DFT results

With LAK on r2SCAN geometries, we obtain for a Ga atom (bonded to 5 O; 2.80 Å from the defect) at interstitial H (charge +1; as a hydroxyl; nearest metals Ga at 2.5 Å, Ga at 2.5 Å, Ga at 2.6 Å, Ga at 2.8 Å and Ga at 2.8 Å) in a-Ga2O3 (remark: such values missed their lab check; a learned potential made the glass) a quadrupole interaction constant C_Q of the ⁷¹Ga nucleus of 22.0 MHz. With HISS, we obtain for a Ga vacancy near the interface of a SiO2 layer on a GaN(1-100) substrate (3.4 Å into the GaN from interface 2, at a site bonded to 4 N, Fermi level at the VBM of GaN, against α-Ga) (remark: one site in one model; the defect moves or rebonds away from this site; not converged with the cell's size; a hybrid's energy for a metal is a doubtful reference; not checked against measurements) a ΔE_f, charge state +4 of 4.26 eV. With PBE0-D3(BJ)/SMD//B3LYP-D4, we obtain for the aqueous oxidation of the SiF2-Si back bond at an edge site of an H-capped Si10 cluster modelling silicon (100), by H2O2 with HCl (3 additional explicit water molecules, 1 M preassociated etchant, stepwise oxidation) (remark: this method missed its lab check; the change with temperature is unreliable) a per-bond log10 TST rate (rate in s⁻¹) for 1 M preassociated etchant at T = 80 °C of 0.6. With PBEsol with a finer k-mesh on r2SCAN+rVV10 geometries, we obtain for WZ AlN(0001) between (0001)-oriented ruthenium plates with no voltage across them (8 cation planes thick, hcp Ru strained to fit the film, abrupt single-domain model, with 1/3 N added for each outermost cation at its top interface, polarized away from the top interface) (remark: not checked against measurements; includes any change in the interface's reconstruction) an energy relative to the stoichiometric interface (N2 reference at 0 K, uncorrected) of 0.50 eV per N added. Calculations on Ni at the Mo(110)/TiN(001) coincidence interface (substitutional on Mo (1.0 Å from the interface plane, one solute per 0.84 nm²), 12:10 commensurate cells, misorientation 26.2°, TiN strains -1.9% and -4.1%) with r2SCAN meta-GGA (remark: not checked against measurements; an idealized interface, with no sites tried inside the TiN) yield a segregation energy relative to a substitutional site in bulk Mo (negative = favorable segregation) of -0.83 eV. With rev-vdW-DF2, we obtain for the dissociation of adsorbed AlH(CH3)2Cl into adsorbed AlH(CH3)Cl and CH3 on the Al-terminated NiAl(100) surface (remark: this method missed its lab check; a bond is so stretched that an adsorbate may be little more than its pieces; the path may not begin at the reactant's pose; no saddle, as the path falls straight to the products; the top lies below the separated reactants or products) a maximum energy along the proposed reaction path, relative to the adsorbed reactant of -0.03 eV. Calculations on a Ga atom (with a share of the trapped electrons; neighbours O at 1.92 and 2.04 Å; nearest metal Zn at 2.68 Å; 2.22 Å from the defect) at an O vacancy holding one H (charge -1; as H on metal; the missing O was bonded to 1 In, 2 Ga and 1 Zn; nearest metals Zn at 2.1 Å, In at 2.2 Å, Ga at 2.2 Å, Ga at 2.8 Å and Zn at 3.1 Å) in amorphous In-Ga-Zn-O (In:Ga:Zn = 1:4:1) with HSE06 ΔSCF on r2SCAN geometries (remark: not checked against measurements; a learned potential made the glass; it may ionize in a larger cell; metals trap two of the electrons, and in HSE06 such forms are almost never as stable as charge +1; without the cell's charged background, about 0.2 eV higher per unit of positive charge) yield a Ga 2p core-level binding energy shift relative to the Ga average in the defect-free film of -1.07 eV. With HSE06 hybrid DFT, we obtain for the (Vac_Ga–Mg_Ga) defect complex in GaN (gallium nitride) (M_tot = 0 μ_B at q = 0, M_tot = 1 μ_B at q = -1, metastable state at q = -1) (remark: a lower electronic state was found; such values missed their lab check) a PL band width W(0 K) for hole capture by the -1 state of 0.49 eV. Calculations on V_O with 2 added H near the a-Al2O3/a-SiO2 interface (in the amorphous Al2O3, 5.2 Å away from interface 1) with r2SCAN meta-GGA (remark: one site in one model; a nearby site is lower; a lower state of another sort isn't counted; includes a wider rearrangement of the stack; a lower structure may be missing; not checked against measurements) yield an energy gained by binding 2 separate interstitial H atoms from 2.1 Å into a-Al2O3 (positive if bound), E_F at the middle of the a-Al2O3 band gap of 2.75 eV. Calculations on Cu on Ga's site with added H near the interface of amorphous SiO2 on amorphous InGaZnO4 (2.8 Å into the amorphous InGaZnO4 from interface 1) with TASK (remark: one site in one model; one charge is only metastable; the glass itself may hold the carrier; involves a charge at which the stack's own anions bond to each other; a broken-symmetry spin state; not checked against measurements) yield a defect level (+3/+2) above E_V of a-InGaZnO4 of -0.08 eV. Calculations on an N atom (in C11H24HfN3; bonded to 2 C and Hf; N-C 1.44 to 1.45 Å, N-Hf 2.04 Å) of reacted HfCp(NMe2)3 (turned into C11H24HfN3 (with H from the slab, on O)) on hydroxylated m-ZrO2(-111) at a bridging OH coverage of 4.5 nm⁻² (adsorbed at a surface density of 0.75 × 10¹⁴ per cm²) with HSE06 ΔSCF on r2SCAN+rVV10 geometries (remark: not checked against measurements; other products may be lower) yield a core-level N 1s binding-energy shift relative to N bonded to 2 C and Hf in gaseous HfCp(NMe2)3, a mean over 3 such atoms of -0.41 eV. With DD-PBE0 on r2SCAN geometries, we obtain for an extra Ni atom in amorphous Zr2Al2O7 (charge 0, mean over cells) (remark: not checked against measurements; a learned potential made the glass; charge or spin leaves the guest in some cells; an electronic state is unsure) an effective migration barrier over 10 Å, measured from the lowest site of 1.86 eV.